DFT results

FeCoAl2 [P4/mmm, no. 123] / EAM (force field) / V/N 13 Å3/atom
Sr2Al2Te5 [P-3m1, no. 164] / r2SCAN+D3(BJ) / V/N 35 Å3/atom
TaF4 (tantalum tetrafluoride) [I4/mmm, no. 139] / rVV10 / V/N 13 Å3/atom
Mo2B [P-31m] / SevenNet-l3i5 (machine-learned potential) / softest optical mode frequency at q = 0 (negative if unstable) 128.0 cm-1